Simulation summary

formula; case; theory; remark; classical barrier to electron trapping by the defect in charge state +2, from configuration-coordinate curves [eV]
m-HfO2; Nb_Hf–Si_Hf pair, net spin 1 μB at charge +2 and 0 μB at charge +1; DFT-HSE06; "the same atoms are lower as another defect; such barriers missed their lab check, and real ones can be far lower"; 1.80